Simulation summary

crystal	system	method	remark	Zr 3d chemical shift with respect to ZrF<sub>4</sub> vapour (solid's binding energy from the Fermi level, vapour's from the vacuum level) [eV]
o-phase Hf<sub>0.5</sub>Zr<sub>0.5</sub>O<sub>2</sub> MIM stack with TiN(111) as both electrodes	Zr atom (bonded to 4 O at 2.20 to 2.29 Å and 1 N at 2.27 Å; bonded to the added N; 2.4 Å into the orthorhombic Hf0.5Zr0.5O2 from the electrode's outer plane that the polarization points towards) at interstitial N (1.4 Å outside the electrode's outer plane that the polarization points towards) in a stack	r2SCAN ΔSCF	atoms' shifts narrowly missed their lab check; one small model of the interface; the stack's own moments are left out; a final state screened by an electron from the metal, up to 1 eV under the poorly screened one; the oxide's binding energies are probably too high	-11.02